CsLaTe2 (Cmcm) was studied in r2SCAN+rVV10, where its energy above competing phases equals 35 meV/atom.
Ca2Pt(OH)2S2 (C2/m) was studied in DFT (r2SCAN), where its energy above competing phases equals 59 meV/atom.
Within r2SCAN+U, Ca4Fe14O25 (R32) is found to have an energy above competing phases of 18 meV/atom.
Al3CuNa2Si2Zn (Imm2) was studied in DFT (r2SCAN), where its energy above competing phases equals 24 meV/atom and its states at Fermi level equals 0.17 per eV per atom.
Within r2SCAN+rVV10, Gd2O10Rb5Sc3 (Cmcm) is found to have an energy above competing phases of 18 meV/atom.
Li3PtCu5Sn3 (Cmc21) was studied in DFT (r2SCAN) (remark: with spin-orbit coupling), where its energy above competing phases equals 42 meV/atom.
Ce2O6Zr (C2/c) was studied in DFT (r2SCAN), where its energy above competing phases equals 35 meV/atom.
Within DFT (r2SCAN), TiTa11WSi3B14 (Pmmn) is found to have an energy above competing phases of 14 meV/atom, a cohesive energy of 7.49 eV/atom and a states at Fermi level of 0.20 per eV per atom.
GeSc2Se14Zr5 (P-1) was studied in DFT (r2SCAN), where its energy above competing phases equals 28 meV/atom.
Within DFT (r2SCAN), Dy10O34Si9Ti (Cm) is found to have an energy above competing phases of 36 meV/atom.
Within DFT (r2SCAN), NaNi34Zn23GaGe5 (Cmmm) is found to have an energy above competing phases of 41 meV/atom, a cohesive energy of 3.58 eV/atom and a states at Fermi level of 0.38 per eV per atom.
B3Os2RuZr3 (Pmma) was studied in DFT (r2SCAN) (remark: with spin-orbit coupling), where its energy above competing phases equals 52 meV/atom.